Formula & Symmetry & System & Theory & Remark & Result \\
\hline
Zn₃Ti₂Ge₃ & C2/m, #12 & - & LDA & - & density of states N(E) averaged over approximately EF ± 0.4 eV 0.406 states/eV per atom \\
NaYbS₂(11-20) & R-3m, #166 & 3.9 Å slab & HSE06 & 4f levels left out & calculated Eg (direct) 4.045 eV \\